orthorhombic CrCo3 (Pmmm) by GGA-PBEsol (remark: doubtful) => Voigt-Reuss-Hill Poisson ratio ν_VRH 0.275, longitudinal sound velocity vl (polycrystalline) 6.896 km/s
cubic WRu2Zn (Fm-3m) by HSE06 hybrid DFT => Voigt-Reuss-Hill Poisson ratio ν_VRH 0.289, longitudinal sound velocity vl (polycrystalline) 5.968 km/s, transverse acoustic velocity vT in polycrystalline form 3.250 km/s, Debye temperature from elastic constants 448.7 K
cubic V3PdN (Pm-3m) by BEEF-vdW => Voigt-Reuss-Hill Poisson ratio ν_VRH 0.309, longitudinal sound velocity vl (polycrystalline) 6.914 km/s, transverse acoustic velocity vT in polycrystalline form 3.634 km/s, Debye temperature from elastic constants 524.0 K
V5MnFe4 (P4/mmm) by GGA-PBEsol => Voigt-Reuss-Hill Poisson ratio ν_VRH 0.358, longitudinal sound velocity vl (polycrystalline) 6.655 km/s, transverse acoustic velocity vT in polycrystalline form 3.134 km/s, Debye temperature from elastic constants 466.2 K